First-principles data

Mg₃Bi₂ (I4̄2d)
functional: r2SCAN
mean atomic volume: 31.4 Å³/atom

Ag₂ZnPtO₄ (P2/c)
functional: HSE06
mean atomic volume: 13.0 Å³/atom

ordered In₀.₅Al₀.₅P (Pmn2₁)
functional: r2SCAN
mean atomic volume: 23.0 Å³/atom

MgBeSiO₄ (Pnma)
functional: r2SCAN
mean atomic volume: 9.7 Å³/atom